DFT results

crystal & symmetry & case & method & remark & result \\
\hline
cubic Ru$_3$Pt & Pm$\bar{3}$m, #221 & lattice parameters set to Fe$_3$Pt values & DFT-PBEsol & - & softest optical mode frequency at q = 0 (negative if unstable) 181.8 cm^-1 \\
KGeBi & R3m & - & DFT-PBEsol & - & softest optical mode frequency at q = 0 (negative if unstable) 78.32 cm^-1 \\
tetragonal ScRuCo$_2$C & P4/mmm, #123 & +1% biaxial strain parallel to (001) & DFT-r2SCAN & - & softest optical mode frequency at q = 0 (negative if unstable) 157.0 cm^-1 \\
tetragonal Al$_2$SiS & I$\bar{4}$2d, #122 & uniaxially strained by -2% along [100] & DFT-PBEsol & - & softest optical mode frequency at q = 0 (negative if unstable) 106.7 cm^-1; lattice thermal conductivity at room temperature, averaged over x, y and z 20.66 W/(m K); lattice thermal conductivity κ$_⊥$ (normal to c) at room temperature 21.22 W/(m K); c-axis phonon thermal conductivity κ$_{ph}$ at room temperature 19.54 W/(m K); average lattice thermal conductivity of the isotopically pure crystal at room temperature 20.79 W/(m K) \\
orthorhombic ordered In$_{0.5}$Ga$_{0.5}$P$_{0.5}$Sb$_{0.5}$ & Pmm2, #25 & +1% biaxial strain parallel to (100) & DFT-PBEsol & - & softest optical mode frequency at q = 0 (negative if unstable) 52.80 cm^-1; lattice thermal conductivity at room temperature, averaged over x, y and z 15.07 W/(m K); average lattice thermal conductivity of the isotopically pure crystal at room temperature 15.28 W/(m K) \\
monoclinic CaPdO$_3$ & C2/m, #12 & - & vdW-DF & - & softest optical mode frequency at q = 0 (negative if unstable) -119.8 cm^-1 \\
La4SnGe3 & Cm & -3% biaxial strain in the (010) plane & PET-OMat-S (machine-learned potential) & - & softest optical mode frequency at q = 0 (negative if unstable) 50.15 cm^-1 \\
hexagonal close-packed argon & - & P = 4 GPa & HSE06+D3 & doubtful: two programs disagree under rVV10 & softest optical mode frequency at q = 0 (negative if unstable) 67.53 cm^-1 \\